Calculated properties

We ran HSE06 on a Si-on-Se antisite (SiSe) in olivine-type Ca2Se4Si (Wyckoff position 8d at (0.17, 0.54, 0.26)) (remark: further charges may be stable) and found that its transition level (+2/+4) above Ev is 0.49 eV, its transition level (+2/+4) below Ec is 2.96 eV, its double donor level (+1/+2) above Ev is 1.08 eV, its double donor level (+1/+2) below Ec is 2.38 eV, its donor level (0/+1) above Ev is 1.48 eV and its donor level (0/+1) below Ec is 1.98 eV. We ran HSE06 on the (001) surface of C14H14Cl2N4Pb [P2/c] (ending in Cl (out of CCl) over H, Pb, C, NH, CCl and H, from the bulk band edges) and found that its ionization energy is 6.8 eV.